DFT results

Task: estimate the PBEsol result for GaCoRuHf in F-43m (remark: doubtful).
Answer: intrinsic resistivity at 300 K 13.9 μΩ cm

Task: estimate the r²SCAN result for A15 CoV$_{3}$.
Answer: intrinsic resistivity at 300 K 22.4 μΩ cm

Task: estimate the PBEsol result for AgZrIn in P6$_{3}$/mmc.
Answer: intrinsic resistivity at 300 K 33.6 μΩ cm

Q: What does PBEsol give for AlZnNi$_{3}$La in P2/m?
A: The intrinsic resistivity at 300 K is 25.1 μΩ cm.

Task: estimate the r²SCAN result for ZnNiY$_{2}$ in Fm-3m.
Answer: intrinsic resistivity at 300 K 29.6 μΩ cm

Q: What does r²SCAN give for SnAg$_{2}$Ba in R-3m?
A: The intrinsic resistivity at 300 K is 33.0 μΩ cm.

Task: estimate the PBEsol result for YCuAs in P63/mmc.
Answer: intrinsic resistivity at 300 K 34.3 μΩ cm

Q: What does r²SCAN give for Co$_{2}$NiSi$_{2}$ in P3m1 (cell parameters taken from NiCo$_{2}$Ge$_{2}$)?
A: The intrinsic resistivity at 300 K is 22.9 μΩ cm.

Task: estimate the PBEsol result for Ru$_{5}$Mo in P-62m.
Answer: intrinsic resistivity at 300 K 14.3 μΩ cm

Task: estimate the PBEsol result for CaNiPd in Imma.
Answer: intrinsic resistivity at 300 K 20.8 μΩ cm

Q: What does PBEsol give for Sn$_{2}$PdCo in P-3m1?
A: The intrinsic resistivity at 300 K is 10.3 μΩ cm.

Task: estimate the r²SCAN result for W2RhC in P63/mmc.
Answer: intrinsic resistivity at 300 K 26.0 μΩ cm

Q: What does r²SCAN give for V$_{3}$Ta$_{2}$TiN$_{6}$ in P3m1 (remark: doubtful)?
A: The intrinsic resistivity at 300 K is 47.0 μΩ cm.

Q: What does r²SCAN give for Al$_{2}$Ti$_{6}$As in P-62m (cell parameters taken from Ti$_{6}$Ga$_{2}$As)?
A: The intrinsic resistivity at 300 K is 54.1 μΩ cm.

Q: What does PBEsol give for beta-WP$_{2}$ (sheared by +4.5% between the [010] and [100] axes)?
A: The intrinsic resistivity at 300 K is 37.1 μΩ cm.

Q: What does PBEsol give for RuTa$_{2}$ in P4/mmm?
A: The intrinsic resistivity at 300 K is 53.0 μΩ cm.

Task: estimate the r²SCAN result for MgScZr2N in P4/mmm.
Answer: intrinsic resistivity at 300 K 24.6 μΩ cm

Q: What does PBEsol give for VNbN$_{2}$ in P3m1 (cell parameters taken from NbAlN$_{2}$)?
A: The intrinsic resistivity at 300 K is 97.1 μΩ cm.

Q: What does r²SCAN give for W$_{3}$VN$_{4}$ in Amm2?
A: The intrinsic resistivity at 300 K is 21.7 μΩ cm.

Q: What does r²SCAN give for Al$_{2}$RuW in I4/mmm (cell parameters taken from WRuNi$_{2}$)?
A: The intrinsic resistivity at 300 K is 11.9 μΩ cm.

Task: estimate the PBEsol result for PdAg in P4/mmm (superlattice with a 3 + 3 repeat).
Answer: intrinsic resistivity at 300 K 9.4 μΩ cm

Q: What does r²SCAN give for Ga$_{2}$NiRhLa in I-4m2 (cell parameters taken from SrRhNiGa$_{2}$)?
A: The intrinsic resistivity at 300 K is 42.9 μΩ cm.

Task: estimate the PBEsol result for Sc$_{2}$AsTe in R-3m.
Answer: intrinsic resistivity at 300 K 22.4 μΩ cm

Task: estimate the r²SCAN result for TaNb3 in P4/nmm.
Answer: intrinsic resistivity at 300 K 22.2 μΩ cm

Q: What does PBEsol give for SnTi$_{4}$AgC$_{2}$ in P-6m2?
A: The intrinsic resistivity at 300 K is 34.6 μΩ cm.

Q: What does r²SCAN give for Ti2Ru in I4/mmm?
A: The intrinsic resistivity at 300 K is 23.1 μΩ cm.

Experimentally, ZrSi (phase not stated) has a resistivity of 49 μΩ cm (298 K).
Task: estimate the r²SCAN result for β-ZrSi in Cmcm.
Answer: intrinsic resistivity at 300 K 13.2 μΩ cm

Q: What does PBEsol give for AuNbTa in P4/nmm (cell parameters taken from TaNbPd)?
A: The intrinsic resistivity at 300 K is 18.3 μΩ cm.

Task: estimate the r²SCAN result for OsB in Immm.
Answer: intrinsic resistivity at 300 K 9.5 μΩ cm

Task: estimate the PBEsol result for V$_{2}$Nb in Fd-3m.
Answer: intrinsic resistivity at 300 K 97.3 μΩ cm

Task: estimate the r²SCAN result for TaAgZn2 in P4mm (on the lattice of TaCuZn2).
Answer: intrinsic resistivity at 300 K 8.3 μΩ cm

Task: estimate the r²SCAN result for AlCuZn in Ama2.
Answer: intrinsic resistivity at 300 K 9.8 μΩ cm